Simulation summary

## BiSbSe2I2 (Pmc21), sheet, 1 layer
DFT-LDA results
CBM depth below vacuum: 4.50 eV

## PAsO₄ (Pnma), sheet, number of layers: 2
rev-vdW-DF2 results
cleaving energy: 0.93 J/m2

## AlSb (aluminium antimonide) (P3m1), neutral H interstitial defect, biaxial ε∥ = +2.25% on (0001), 36 atoms/cell
r2SCAN meta-GGA results
calculated largest energy gap near the Fermi level: 0.933 eV
calculated E_gap (HOMO-LUMO): 0.000 eV
observed: undoped AlSb (phase not stated): band gap = 1.6 eV (indirect, conduction minimum at X)

## Ti₆C₅N(010) (C2/m), slab thickness = 13.5 Å
DFT-LDA results
average nearest-neighbour interatomic distance: 2.078 Å
slab thickness d between the centres of the outermost atoms: 12.00 Å
minimum interatomic distance: 1.979 Å

## fluorite cadmium(II) fluoride, neutral vacancy on the Cd sublattice, 24-atom host supercell, F-rich regime
DFT (PBE) results
E_form: 1.41 eV

## PtPdGe₂ (Pmn2₁)
DFT (PBE) results
density of states within about 0.4 eV of the Fermi energy: 0.297 states/eV per atom

## InTe (indium(II) telluride) (P6₃/mmc), sheet, number of layers: 3
DFT-LDA results
CBM depth below vacuum: 4.57 eV

## ordered Ba₀.₅Ca₀.₅ZrO₃ (Fm3̄m)
MACE-MPA-0+D3(BJ) (machine-learned potential) results
volume per atom: 14.7 A^3/atom

## L10 PdPt(110), slab thickness = 5.8 Å
r2SCAN meta-GGA results
surface formation energy: 1.92 J/m2

## KCd₄P₃ (R3̄m), neutral vacancy on the P sublattice (4-fold site), biaxial ε∥ = -3% on (0001), 32 atoms/cell
DFT (PBE) results
remark: doubtful
total spin magnetic moment of the cell: 0.294 μ_B
maximum spin magnetic moment on a single atom: 0.017 μ_B

## ordered Sn₀.₇₅Si₀.₂₅ (P4̄m2)
PET-MAD-S 1.6 (machine-learned potential) results
volume per atom: 31.2 A^3/atom

## AlB₂N₃(100) (I4̄m2), slab thickness = 8.1 Å
HSE06@PBE results
ionization potential: 6.39 eV